Relaxed structures from a DFT study of an adlayer of EtCp on Rh(100)

They can include metastable forms and reference structures, such as a clean host or a free molecule. Learned potentials proposed many of the starting structures, and made any amorphous part.

A slab (C21H27Rh125), relaxed in rev-vdW-DF2 with the first 75 atoms held:
173
Lattice="13.4753 0 0 0 13.4753 0 0 0 27.5" pbc="T T F"
Rh 0 0 6
Rh 2.695 0 6
Rh 5.39 0 6
Rh 8.085 0 6
Rh 10.78 0 6
Rh 0 2.695 6
Rh 2.695 2.695 6
Rh 5.39 2.695 6
Rh 8.085 2.695 6
Rh 10.78 2.695 6
Rh 0 5.39 6
Rh 2.695 5.39 6
Rh 5.39 5.39 6
Rh 8.085 5.39 6
Rh 10.78 5.39 6
Rh 0 8.085 6
Rh 2.695 8.085 6
Rh 5.39 8.085 6
Rh 8.085 8.085 6
Rh 10.78 8.085 6
Rh 0 10.78 6
Rh 2.695 10.78 6
Rh 5.39 10.78 6
Rh 8.085 10.78 6
Rh 10.78 10.78 6
Rh 1.348 1.348 7.906
Rh 4.043 1.348 7.906
Rh 6.738 1.348 7.906
Rh 9.433 1.348 7.906
Rh 12.128 1.348 7.906
Rh 1.348 4.043 7.906
Rh 4.043 4.043 7.906
Rh 6.738 4.043 7.906
Rh 9.433 4.043 7.906
Rh 12.128 4.043 7.906
Rh 1.348 6.738 7.906
Rh 4.043 6.738 7.906
Rh 6.738 6.738 7.906
Rh 9.433 6.738 7.906
Rh 12.128 6.738 7.906
Rh 1.348 9.433 7.906
Rh 4.043 9.433 7.906
Rh 6.738 9.433 7.906
Rh 9.433 9.433 7.906
Rh 12.128 9.433 7.906
Rh 1.348 12.128 7.906
Rh 4.043 12.128 7.906
Rh 6.738 12.128 7.906
Rh 9.433 12.128 7.906
Rh 12.128 12.128 7.906
Rh 0 0 9.811
Rh 2.695 0 9.811
Rh 5.39 0 9.811
Rh 8.085 0 9.811
Rh 10.78 0 9.811
Rh 0 2.695 9.811
Rh 2.695 2.695 9.811
Rh 5.39 2.695 9.811
Rh 8.085 2.695 9.811
Rh 10.78 2.695 9.811
Rh 0 5.39 9.811
Rh 2.695 5.39 9.811
Rh 5.39 5.39 9.811
Rh 8.085 5.39 9.811
Rh 10.78 5.39 9.811
Rh 0 8.085 9.811
Rh 2.695 8.085 9.811
Rh 5.39 8.085 9.811
Rh 8.085 8.085 9.811
Rh 10.78 8.085 9.811
Rh 0 10.78 9.811
Rh 2.695 10.78 9.811
Rh 5.39 10.78 9.811
Rh 8.085 10.78 9.811
Rh 10.78 10.78 9.811
Rh 1.342 1.349 11.733
Rh 4.033 1.348 11.732
Rh 6.736 1.347 11.738
Rh 12.114 1.341 11.738
Rh 9.433 1.351 11.739
Rh 1.346 4.041 11.721
Rh 4.042 4.042 11.73
Rh 6.732 4.042 11.734
Rh 12.124 4.043 11.721
Rh 9.417 4.056 11.742
Rh 1.349 6.74 11.719
Rh 4.046 6.735 11.736
Rh 6.746 6.73 11.713
Rh 9.43 6.733 11.741
Rh 12.129 6.739 11.717
Rh 1.367 9.443 11.737
Rh 9.439 9.432 11.745
Rh 12.135 9.435 11.726
Rh 1.347 12.126 11.735
Rh 4.036 12.118 11.714
Rh 6.737 12.13 11.743
Rh 9.441 12.135 11.713
Rh 12.13 12.132 11.734
Rh 4.046 9.432 11.753
Rh 6.74 9.436 11.752
Rh 0 0.007 13.546
Rh 5.384 2.683 13.549
Rh 8.077 2.692 13.547
Rh 10.779 2.722 13.548
Rh 2.68 8.06 13.55
Rh 10.807 8.08 13.545
Rh 0 10.773 13.544
Rh 2.697 0.004 13.599
Rh 2.692 2.712 13.553
Rh 13.47 2.705 13.551
Rh 0.003 5.39 13.554
Rh 2.674 5.388 13.55
Rh 5.38 5.392 13.597
Rh 10.808 5.395 13.551
Rh 5.42 8.049 13.6
Rh 0.004 8.08 13.551
Rh 8.082 8.063 13.592
Rh 5.383 10.806 13.597
Rh 8.126 10.809 13.594
Rh 10.779 10.78 13.601
Rh 5.35 13.469 13.594
Rh 8.097 13.468 13.597
Rh 10.801 0.027 13.664
Rh 8.108 5.372 13.688
Rh 2.674 10.757 13.667
C 5.714 6.053 15.6
C 6.074 7.487 15.559
C 7.559 7.563 15.593
C 10.258 11.143 15.643
C 8.78 11.344 15.555
C 4.976 11.494 15.586
C 8.514 12.803 15.588
C 4.686 12.948 15.557
C 3.206 13.126 15.643
C 9.81 0.004 15.673
C 6.954 5.29 15.687
C 8.084 6.184 15.737
C 3.69 10.797 15.668
C 2.633 11.769 15.673
C 10.851 12.491 15.675
H 0.602 0.812 15.836
H 10.229 6.273 15.888
H 12.859 9.994 15.862
H 9.61 3.799 16.022
H 6.979 4.256 16.032
H 5.312 0.159 16.146
H 9.924 1.018 16.059
H 2.972 1.736 16.119
H 4.8 5.716 16.1
H 5.492 8.207 16.15
H 10.495 9.052 16.092
H 3.586 9.781 16.053
H 5.853 11.12 16.125
H 1.633 11.569 16.058
H 11.857 12.676 16.053
H 7.644 13.193 16.128
H 8.038 8.367 16.166
H 8.144 10.679 16.157
C 2.668 0.757 16.539
C 9.367 5.913 16.492
C 10.783 10.026 16.535
C 1.163 0.746 16.791
C 12.284 10.037 16.81
C 9.6 4.462 16.906
H 0.842 13.308 17.316
H 0.866 1.61 17.403
H 10.572 4.36 17.409
H 9.359 6.554 17.397
H 12.575 9.159 17.407
H 12.593 10.939 17.36
H 3.193 0.673 17.513
H 10.242 10.092 17.501
H 8.819 4.106 17.596

A slab (C21H27Rh125), relaxed in rev-vdW-DF2 with the first 75 atoms held:
173
Lattice="13.4753 0 0 0 13.4753 0 0 0 27.5" pbc="T T F"
Rh 0 0 6
Rh 2.695 0 6
Rh 5.39 0 6
Rh 8.085 0 6
Rh 10.78 0 6
Rh 0 2.695 6
Rh 2.695 2.695 6
Rh 5.39 2.695 6
Rh 8.085 2.695 6
Rh 10.78 2.695 6
Rh 0 5.39 6
Rh 2.695 5.39 6
Rh 5.39 5.39 6
Rh 8.085 5.39 6
Rh 10.78 5.39 6
Rh 0 8.085 6
Rh 2.695 8.085 6
Rh 5.39 8.085 6
Rh 8.085 8.085 6
Rh 10.78 8.085 6
Rh 0 10.78 6
Rh 2.695 10.78 6
Rh 5.39 10.78 6
Rh 8.085 10.78 6
Rh 10.78 10.78 6
Rh 1.348 1.348 7.906
Rh 4.043 1.348 7.906
Rh 6.738 1.348 7.906
Rh 9.433 1.348 7.906
Rh 12.128 1.348 7.906
Rh 1.348 4.043 7.906
Rh 4.043 4.043 7.906
Rh 6.738 4.043 7.906
Rh 9.433 4.043 7.906
Rh 12.128 4.043 7.906
Rh 1.348 6.738 7.906
Rh 4.043 6.738 7.906
Rh 6.738 6.738 7.906
Rh 9.433 6.738 7.906
Rh 12.128 6.738 7.906
Rh 1.348 9.433 7.906
Rh 4.043 9.433 7.906
Rh 6.738 9.433 7.906
Rh 9.433 9.433 7.906
Rh 12.128 9.433 7.906
Rh 1.348 12.128 7.906
Rh 4.043 12.128 7.906
Rh 6.738 12.128 7.906
Rh 9.433 12.128 7.906
Rh 12.128 12.128 7.906
Rh 0 0 9.811
Rh 2.695 0 9.811
Rh 5.39 0 9.811
Rh 8.085 0 9.811
Rh 10.78 0 9.811
Rh 0 2.695 9.811
Rh 2.695 2.695 9.811
Rh 5.39 2.695 9.811
Rh 8.085 2.695 9.811
Rh 10.78 2.695 9.811
Rh 0 5.39 9.811
Rh 2.695 5.39 9.811
Rh 5.39 5.39 9.811
Rh 8.085 5.39 9.811
Rh 10.78 5.39 9.811
Rh 0 8.085 9.811
Rh 2.695 8.085 9.811
Rh 5.39 8.085 9.811
Rh 8.085 8.085 9.811
Rh 10.78 8.085 9.811
Rh 0 10.78 9.811
Rh 2.695 10.78 9.811
Rh 5.39 10.78 9.811
Rh 8.085 10.78 9.811
Rh 10.78 10.78 9.811
Rh 4.025 1.338 11.737
Rh 6.733 1.343 11.728
Rh 9.427 1.349 11.748
Rh 1.35 4.045 11.731
Rh 4.045 4.042 11.719
Rh 6.737 4.041 11.718
Rh 9.431 4.042 11.74
Rh 12.118 4.052 11.712
Rh 1.348 6.74 11.728
Rh 4.044 6.741 11.722
Rh 6.74 6.739 11.721
Rh 9.447 6.722 11.741
Rh 12.128 6.735 11.733
Rh 1.356 9.437 11.733
Rh 4.049 9.431 11.73
Rh 6.751 9.441 11.736
Rh 9.432 9.43 11.738
Rh 12.131 9.437 11.736
Rh 1.357 12.135 11.717
Rh 4.043 12.125 11.739
Rh 6.735 12.124 11.736
Rh 9.424 12.122 11.713
Rh 12.13 12.128 11.744
Rh 1.343 1.349 11.751
Rh 12.122 1.352 11.756
Rh 5.391 0.005 13.543
Rh 2.711 2.721 13.547
Rh 8.055 2.706 13.548
Rh 2.714 5.391 13.549
Rh 0.001 8.094 13.54
Rh 8.086 8.058 13.546
Rh 10.787 8.091 13.546
Rh 5.386 10.767 13.548
Rh 8.087 0.005 13.608
Rh 5.388 2.699 13.551
Rh 10.79 2.709 13.598
Rh 13.458 2.748 13.6
Rh 0 5.395 13.587
Rh 5.39 5.392 13.554
Rh 8.058 5.388 13.551
Rh 2.707 8.062 13.553
Rh 5.4 8.083 13.553
Rh 0.039 10.791 13.605
Rh 2.693 10.771 13.614
Rh 10.765 10.789 13.594
Rh 10.742 13.444 13.594
Rh 0.009 13.453 13.595
Rh 2.716 0.026 13.66
Rh 10.761 5.419 13.698
Rh 8.065 10.752 13.659
C 11.45 3.075 15.594
C 12.892 3.411 15.555
C 12.994 4.891 15.594
C 2.149 11.139 15.648
C 0.673 11.346 15.574
C 10.317 11.417 15.584
C 2.751 12.488 15.647
C 0.414 12.807 15.591
C 10.11 12.887 15.556
C 8.642 13.148 15.648
C 1.713 0.006 15.66
C 10.709 4.331 15.698
C 11.627 5.441 15.742
H 2.392 8.182 15.707
C 8.992 10.794 15.668
C 7.995 11.828 15.672
H 11.72 7.59 15.841
H 6.075 0.891 15.888
H 1.837 1.017 16.049
H 6.976 11.683 16.03
H 3.753 12.656 16.048
H 8.467 1.775 16.07
H 11.104 2.182 16.123
H 0.129 2.818 16.145
H 9.682 4.373 16.063
H 0.346 5.358 16.145
H 9.251 6.99 16.092
H 8.833 9.791 16.066
H 11.164 10.994 16.136
H 13.023 13.204 16.132
H 10.773 0.04 16.168
H 0.026 10.687 16.17
C 8.159 0.815 16.531
C 11.385 6.74 16.48
H 3.823 10.074 16.475
C 2.134 8.738 16.641
C 2.733 10.137 16.636
H 1.035 8.746 16.714
C 6.662 0.847 16.826
C 9.951 6.979 16.946
H 6.404 1.739 17.416
H 12.064 6.751 17.356
H 6.338 13.436 17.394
H 8.712 0.748 17.49
H 9.874 7.948 17.461
H 2.533 8.143 17.476
H 9.619 6.2 17.65
H 2.594 10.58 17.644

A slab (C28H36Rh125), relaxed in rev-vdW-DF2 with the first 75 atoms held:
189
Lattice="13.4753 0 0 0 13.4753 0 0 0 27.5" pbc="T T F"
Rh 0 0 6
Rh 2.695 0 6
Rh 5.39 0 6
Rh 8.085 0 6
Rh 10.78 0 6
Rh 0 2.695 6
Rh 2.695 2.695 6
Rh 5.39 2.695 6
Rh 8.085 2.695 6
Rh 10.78 2.695 6
Rh 0 5.39 6
Rh 2.695 5.39 6
Rh 5.39 5.39 6
Rh 8.085 5.39 6
Rh 10.78 5.39 6
Rh 0 8.085 6
Rh 2.695 8.085 6
Rh 5.39 8.085 6
Rh 8.085 8.085 6
Rh 10.78 8.085 6
Rh 0 10.78 6
Rh 2.695 10.78 6
Rh 5.39 10.78 6
Rh 8.085 10.78 6
Rh 10.78 10.78 6
Rh 1.348 1.348 7.906
Rh 4.043 1.348 7.906
Rh 6.738 1.348 7.906
Rh 9.433 1.348 7.906
Rh 12.128 1.348 7.906
Rh 1.348 4.043 7.906
Rh 4.043 4.043 7.906
Rh 6.738 4.043 7.906
Rh 9.433 4.043 7.906
Rh 12.128 4.043 7.906
Rh 1.348 6.738 7.906
Rh 4.043 6.738 7.906
Rh 6.738 6.738 7.906
Rh 9.433 6.738 7.906
Rh 12.128 6.738 7.906
Rh 1.348 9.433 7.906
Rh 4.043 9.433 7.906
Rh 6.738 9.433 7.906
Rh 9.433 9.433 7.906
Rh 12.128 9.433 7.906
Rh 1.348 12.128 7.906
Rh 4.043 12.128 7.906
Rh 6.738 12.128 7.906
Rh 9.433 12.128 7.906
Rh 12.128 12.128 7.906
Rh 0 0 9.811
Rh 2.695 0 9.811
Rh 5.39 0 9.811
Rh 8.085 0 9.811
Rh 10.78 0 9.811
Rh 0 2.695 9.811
Rh 2.695 2.695 9.811
Rh 5.39 2.695 9.811
Rh 8.085 2.695 9.811
Rh 10.78 2.695 9.811
Rh 0 5.39 9.811
Rh 2.695 5.39 9.811
Rh 5.39 5.39 9.811
Rh 8.085 5.39 9.811
Rh 10.78 5.39 9.811
Rh 0 8.085 9.811
Rh 2.695 8.085 9.811
Rh 5.39 8.085 9.811
Rh 8.085 8.085 9.811
Rh 10.78 8.085 9.811
Rh 0 10.78 9.811
Rh 2.695 10.78 9.811
Rh 5.39 10.78 9.811
Rh 8.085 10.78 9.811
Rh 10.78 10.78 9.811
Rh 9.425 1.35 11.735
Rh 12.122 1.342 11.749
Rh 6.713 1.36 11.741
Rh 1.35 4.04 11.738
Rh 4.052 4.034 11.711
Rh 6.737 4.04 11.734
Rh 9.431 4.048 11.731
Rh 12.117 4.051 11.708
Rh 1.348 6.734 11.737
Rh 4.05 6.74 11.73
Rh 6.744 6.738 11.727
Rh 9.452 6.724 11.735
Rh 12.132 6.733 11.734
Rh 1.355 9.435 11.726
Rh 4.051 9.436 11.723
Rh 6.756 9.445 11.734
Rh 9.434 9.431 11.73
Rh 12.128 9.435 11.732
Rh 1.35 12.134 11.713
Rh 4.039 12.128 11.734
Rh 6.74 12.128 11.733
Rh 9.421 12.122 11.712
Rh 12.125 12.125 11.744
Rh 1.344 1.346 11.755
Rh 4.022 1.341 11.751
Rh 8.085 2.704 13.541
Rh 8.09 5.394 13.549
Rh 0.003 8.093 13.541
Rh 2.706 8.08 13.543
Rh 5.4 8.102 13.545
Rh 8.087 8.066 13.54
Rh 10.782 8.089 13.535
Rh 5.388 10.773 13.549
Rh 5.39 13.461 13.536
Rh 8.077 0.002 13.593
Rh 2.698 2.73 13.592
Rh 10.779 2.717 13.582
Rh 13.431 2.732 13.588
Rh 2.736 5.387 13.585
Rh 5.389 5.401 13.602
Rh 13.472 5.381 13.589
Rh 0.032 10.779 13.595
Rh 2.689 10.764 13.611
Rh 10.771 10.785 13.594
Rh 10.733 13.447 13.589
Rh 0 13.451 13.601
Rh 5.41 2.678 13.67
Rh 10.77 5.422 13.715
Rh 8.059 10.759 13.689
Rh 2.712 13.466 13.659
C 12.8 3.297 15.545
C 3.385 4.881 15.548
C 11.324 3.144 15.586
C 3.074 3.433 15.579
C 13.085 4.753 15.594
C 4.868 5.037 15.64
C 2.126 11.111 15.644
C 0.647 11.284 15.576
C 10.429 11.462 15.589
C 2.7 12.474 15.64
C 0.354 12.737 15.591
C 10.075 12.898 15.551
C 8.592 12.984 15.593
C 1.634 13.441 15.65
C 4.347 2.714 15.664
C 5.42 3.669 15.672
C 10.75 4.49 15.722
H 2.196 8.197 15.722
C 9.185 10.706 15.681
C 8.061 11.608 15.732
C 11.807 5.464 15.769
H 5.906 11.544 15.817
H 7.457 6.252 15.861
H 12.278 7.556 15.885
H 1.73 0.977 16.043
H 4.431 1.696 16.045
H 9.742 7.414 16.037
H 9.154 9.679 16.038
H 10.659 0.136 16.147
H 10.874 2.308 16.133
H 13.412 2.61 16.147
H 2.19 3.086 16.124
H 6.414 3.455 16.068
H 9.751 4.653 16.129
H 0.494 5.114 16.132
H 2.77 5.574 16.141
H 11.329 11.121 16.109
H 3.688 12.662 16.066
H 12.951 13.119 16.123
H 8.119 0.322 16.16
H 5.084 7.107 16.173
H 6.686 9.166 16.206
H 0.017 10.605 16.164
H 3.816 10.018 16.386
C 11.773 6.784 16.504
C 6.776 11.324 16.48
C 5.399 6.121 16.567
C 2.744 10.117 16.62
C 2.11 8.734 16.695
C 6.903 6.117 16.812
C 10.392 7.274 16.921
H 1.038 8.774 16.942
C 6.658 9.904 17.026
H 7.241 5.175 17.273
H 6.703 12.052 17.312
H 12.407 6.663 17.405
H 10.47 8.238 17.447
H 4.878 6.001 17.54
H 7.19 6.939 17.484
H 2.615 8.117 17.455
H 9.894 6.561 17.596
H 5.709 9.772 17.566
H 2.686 10.584 17.626
H 7.477 9.674 17.727

A slab (C28H36Rh125), relaxed in rev-vdW-DF2 with the first 75 atoms held:
189
Lattice="13.4753 0 0 0 13.4753 0 0 0 27.5" pbc="T T F"
Rh 0 0 6
Rh 2.695 0 6
Rh 5.39 0 6
Rh 8.085 0 6
Rh 10.78 0 6
Rh 0 2.695 6
Rh 2.695 2.695 6
Rh 5.39 2.695 6
Rh 8.085 2.695 6
Rh 10.78 2.695 6
Rh 0 5.39 6
Rh 2.695 5.39 6
Rh 5.39 5.39 6
Rh 8.085 5.39 6
Rh 10.78 5.39 6
Rh 0 8.085 6
Rh 2.695 8.085 6
Rh 5.39 8.085 6
Rh 8.085 8.085 6
Rh 10.78 8.085 6
Rh 0 10.78 6
Rh 2.695 10.78 6
Rh 5.39 10.78 6
Rh 8.085 10.78 6
Rh 10.78 10.78 6
Rh 1.348 1.348 7.906
Rh 4.043 1.348 7.906
Rh 6.738 1.348 7.906
Rh 9.433 1.348 7.906
Rh 12.128 1.348 7.906
Rh 1.348 4.043 7.906
Rh 4.043 4.043 7.906
Rh 6.738 4.043 7.906
Rh 9.433 4.043 7.906
Rh 12.128 4.043 7.906
Rh 1.348 6.738 7.906
Rh 4.043 6.738 7.906
Rh 6.738 6.738 7.906
Rh 9.433 6.738 7.906
Rh 12.128 6.738 7.906
Rh 1.348 9.433 7.906
Rh 4.043 9.433 7.906
Rh 6.738 9.433 7.906
Rh 9.433 9.433 7.906
Rh 12.128 9.433 7.906
Rh 1.348 12.128 7.906
Rh 4.043 12.128 7.906
Rh 6.738 12.128 7.906
Rh 9.433 12.128 7.906
Rh 12.128 12.128 7.906
Rh 0 0 9.811
Rh 2.695 0 9.811
Rh 5.39 0 9.811
Rh 8.085 0 9.811
Rh 10.78 0 9.811
Rh 0 2.695 9.811
Rh 2.695 2.695 9.811
Rh 5.39 2.695 9.811
Rh 8.085 2.695 9.811
Rh 10.78 2.695 9.811
Rh 0 5.39 9.811
Rh 2.695 5.39 9.811
Rh 5.39 5.39 9.811
Rh 8.085 5.39 9.811
Rh 10.78 5.39 9.811
Rh 0 8.085 9.811
Rh 2.695 8.085 9.811
Rh 5.39 8.085 9.811
Rh 8.085 8.085 9.811
Rh 10.78 8.085 9.811
Rh 0 10.78 9.811
Rh 2.695 10.78 9.811
Rh 5.39 10.78 9.811
Rh 8.085 10.78 9.811
Rh 10.78 10.78 9.811
Rh 9.427 1.348 11.736
Rh 6.715 1.359 11.74
Rh 1.349 4.04 11.742
Rh 4.05 4.035 11.713
Rh 6.736 4.039 11.732
Rh 9.431 4.043 11.729
Rh 12.118 4.049 11.709
Rh 1.348 6.735 11.737
Rh 4.05 6.741 11.728
Rh 6.743 6.739 11.725
Rh 9.45 6.725 11.734
Rh 12.13 6.732 11.733
Rh 1.354 9.434 11.722
Rh 4.049 9.435 11.723
Rh 6.756 9.444 11.733
Rh 9.435 9.429 11.734
Rh 12.129 9.432 11.734
Rh 1.351 12.139 11.71
Rh 4.04 12.133 11.73
Rh 6.74 12.13 11.731
Rh 9.421 12.121 11.713
Rh 12.125 12.126 11.745
Rh 1.344 1.347 11.762
Rh 4.022 1.345 11.755
Rh 12.123 1.342 11.755
Rh 8.085 2.704 13.54
Rh 8.086 5.395 13.543
Rh 0.011 8.091 13.545
Rh 2.697 8.084 13.543
Rh 5.395 8.107 13.545
Rh 8.086 8.059 13.544
Rh 10.789 8.086 13.541
Rh 5.386 10.773 13.54
Rh 5.39 13.464 13.538
Rh 8.08 0.003 13.593
Rh 2.704 2.736 13.6
Rh 10.782 2.706 13.585
Rh 13.434 2.739 13.598
Rh 2.733 5.393 13.586
Rh 5.39 5.405 13.592
Rh 13.457 5.387 13.589
Rh 0.033 10.78 13.586
Rh 2.691 10.77 13.591
Rh 10.767 10.782 13.591
Rh 0.004 13.447 13.607
Rh 10.734 13.44 13.597
Rh 5.408 2.678 13.671
Rh 10.762 5.418 13.705
Rh 8.059 10.756 13.684
Rh 2.713 13.47 13.671
C 11.374 3.081 15.589
C 3.129 3.428 15.585
C 12.829 3.365 15.552
C 12.983 4.843 15.594
C 3.366 4.892 15.559
C 4.835 5.121 15.63
C 2.141 11.077 15.626
C 0.664 11.263 15.563
C 10.388 11.397 15.595
C 0.383 12.718 15.592
C 10.09 12.849 15.555
C 8.612 12.992 15.594
C 4.443 2.775 15.67
C 5.46 3.791 15.665
C 10.68 4.364 15.702
C 9.111 10.692 15.69
C 8.028 11.64 15.719
C 2.726 12.43 15.661
C 1.672 13.409 15.666
C 11.637 5.438 15.754
H 11.812 7.58 15.876
H 5.924 11.975 15.932
H 6.475 3.643 16.039
H 8.168 0.356 16.146
H 1.775 0.939 16.072
H 4.579 1.774 16.084
H 10.995 2.203 16.122
H 2.274 3.039 16.149
H 9.656 4.439 16.067
H 2.708 5.555 16.138
H 9.325 7.077 16.105
H 4.954 7.213 16.109
H 9.027 9.669 16.059
H 0.033 10.575 16.143
H 11.272 11.025 16.125
H 3.722 12.608 16.069
H 12.985 13.101 16.132
H 10.7 0.059 16.158
H 0.026 2.743 16.16
H 0.345 5.28 16.154
H 2.278 9.004 16.172
H 6.479 6.34 16.294
H 3.81 9.88 16.269
H 6.445 10.322 16.308
C 6.722 11.384 16.427
C 5.392 6.259 16.463
C 11.443 6.738 16.503
C 2.73 9.968 16.476
C 10.016 7.024 16.965
H 12.114 6.712 17.384
H 9.973 7.986 17.498
H 9.649 6.246 17.653
C 6.784 11.743 17.92
C 5.107 6.082 17.963
C 2.506 10.202 17.979
H 7.004 12.811 18.066
H 4.025 6.044 18.163
H 1.433 10.257 18.219
H 5.552 5.149 18.342
H 2.972 11.144 18.306
H 7.567 11.163 18.431
H 5.823 11.524 18.41
H 5.53 6.919 18.539
H 2.944 9.383 18.569

A slab (C28H36Rh125), relaxed in rev-vdW-DF2 with the first 75 atoms held:
189
Lattice="13.4753 0 0 0 13.4753 0 0 0 27.5" pbc="T T F"
Rh 0 0 6
Rh 2.695 0 6
Rh 5.39 0 6
Rh 8.085 0 6
Rh 10.78 0 6
Rh 0 2.695 6
Rh 2.695 2.695 6
Rh 5.39 2.695 6
Rh 8.085 2.695 6
Rh 10.78 2.695 6
Rh 0 5.39 6
Rh 2.695 5.39 6
Rh 5.39 5.39 6
Rh 8.085 5.39 6
Rh 10.78 5.39 6
Rh 0 8.085 6
Rh 2.695 8.085 6
Rh 5.39 8.085 6
Rh 8.085 8.085 6
Rh 10.78 8.085 6
Rh 0 10.78 6
Rh 2.695 10.78 6
Rh 5.39 10.78 6
Rh 8.085 10.78 6
Rh 10.78 10.78 6
Rh 1.348 1.348 7.906
Rh 4.043 1.348 7.906
Rh 6.738 1.348 7.906
Rh 9.433 1.348 7.906
Rh 12.128 1.348 7.906
Rh 1.348 4.043 7.906
Rh 4.043 4.043 7.906
Rh 6.738 4.043 7.906
Rh 9.433 4.043 7.906
Rh 12.128 4.043 7.906
Rh 1.348 6.738 7.906
Rh 4.043 6.738 7.906
Rh 6.738 6.738 7.906
Rh 9.433 6.738 7.906
Rh 12.128 6.738 7.906
Rh 1.348 9.433 7.906
Rh 4.043 9.433 7.906
Rh 6.738 9.433 7.906
Rh 9.433 9.433 7.906
Rh 12.128 9.433 7.906
Rh 1.348 12.128 7.906
Rh 4.043 12.128 7.906
Rh 6.738 12.128 7.906
Rh 9.433 12.128 7.906
Rh 12.128 12.128 7.906
Rh 0 0 9.811
Rh 2.695 0 9.811
Rh 5.39 0 9.811
Rh 8.085 0 9.811
Rh 10.78 0 9.811
Rh 0 2.695 9.811
Rh 2.695 2.695 9.811
Rh 5.39 2.695 9.811
Rh 8.085 2.695 9.811
Rh 10.78 2.695 9.811
Rh 0 5.39 9.811
Rh 2.695 5.39 9.811
Rh 5.39 5.39 9.811
Rh 8.085 5.39 9.811
Rh 10.78 5.39 9.811
Rh 0 8.085 9.811
Rh 2.695 8.085 9.811
Rh 5.39 8.085 9.811
Rh 8.085 8.085 9.811
Rh 10.78 8.085 9.811
Rh 0 10.78 9.811
Rh 2.695 10.78 9.811
Rh 5.39 10.78 9.811
Rh 8.085 10.78 9.811
Rh 10.78 10.78 9.811
Rh 9.422 1.344 11.742
Rh 6.718 1.356 11.749
Rh 1.349 4.041 11.736
Rh 4.05 4.034 11.711
Rh 6.735 4.039 11.733
Rh 9.431 4.047 11.732
Rh 12.117 4.052 11.707
Rh 1.345 6.737 11.734
Rh 4.05 6.744 11.728
Rh 6.743 6.737 11.726
Rh 9.451 6.724 11.736
Rh 12.129 6.734 11.733
Rh 1.355 9.437 11.726
Rh 4.05 9.436 11.722
Rh 6.753 9.444 11.73
Rh 9.433 9.434 11.731
Rh 12.13 9.434 11.732
Rh 1.353 12.136 11.714
Rh 4.041 12.129 11.733
Rh 6.74 12.13 11.733
Rh 9.423 12.124 11.712
Rh 12.132 12.125 11.742
Rh 1.347 1.349 11.757
Rh 4.027 1.344 11.755
Rh 12.124 1.341 11.75
Rh 8.083 2.706 13.546
Rh 8.087 5.393 13.549
Rh 0.003 8.094 13.541
Rh 2.704 8.083 13.541
Rh 5.401 8.105 13.547
Rh 8.086 8.063 13.538
Rh 10.783 8.091 13.536
Rh 5.388 10.773 13.546
Rh 5.39 13.455 13.544
Rh 8.086 0.004 13.618
Rh 2.689 2.732 13.602
Rh 10.779 2.716 13.581
Rh 13.429 2.733 13.588
Rh 2.728 5.398 13.574
Rh 5.385 5.404 13.598
Rh 13.468 5.382 13.588
Rh 0.039 10.78 13.601
Rh 2.697 10.768 13.609
Rh 10.773 10.785 13.588
Rh 10.743 13.443 13.589
Rh 0.005 13.45 13.604
Rh 5.408 2.687 13.663
Rh 10.767 5.421 13.717
Rh 8.066 10.754 13.658
Rh 2.717 13.469 13.658
C 12.79 3.295 15.544
C 4.23 2.764 15.647
C 11.314 3.144 15.586
C 2.992 3.532 15.58
C 13.077 4.751 15.592
C 3.356 4.964 15.551
C 4.843 5.064 15.634
C 2.17 11.134 15.645
C 0.686 11.286 15.576
C 10.38 11.415 15.584
C 2.721 12.507 15.642
C 0.373 12.735 15.593
C 10.136 12.878 15.555
C 8.663 13.101 15.65
C 5.346 3.675 15.655
C 10.741 4.491 15.724
H 2.432 8.211 15.724
C 9.074 10.758 15.661
C 8.049 11.761 15.669
C 1.642 13.458 15.652
C 11.8 5.463 15.77
H 7.477 6.171 15.843
H 12.328 7.538 15.912
H 1.722 0.997 16.04
H 4.269 1.747 16.032
H 9.785 7.479 15.973
H 8.941 9.745 16.04
H 7.04 11.587 16.044
H 6.06 0.517 16.07
H 8.333 1.714 16.086
H 10.866 2.306 16.133
H 13.399 2.606 16.147
H 2.089 3.208 16.104
H 6.321 3.426 16.076
H 9.743 4.656 16.133
H 0.486 5.112 16.13
H 2.766 5.685 16.132
H 11.243 11.009 16.123
H 3.709 12.705 16.067
H 12.966 13.102 16.127
H 10.783 0.053 16.161
H 5.139 7.126 16.158
H 0.066 10.6 16.168
H 3.888 10.121 16.445
C 11.776 6.781 16.509
C 8.158 0.73 16.569
C 5.417 6.13 16.555
C 2.8 10.163 16.636
C 2.232 8.752 16.679
C 6.921 6.077 16.799
H 1.142 8.739 16.832
C 10.399 7.316 16.879
C 6.694 0.601 16.973
H 7.227 5.135 17.281
H 12.372 6.636 17.432
H 7.238 6.907 17.448
H 10.489 8.276 17.41
H 8.788 0.725 17.482
H 6.362 1.479 17.547
H 4.894 6.036 17.53
H 9.854 6.618 17.532
H 2.701 8.167 17.486
H 2.679 10.62 17.642
H 6.522 13.186 17.596
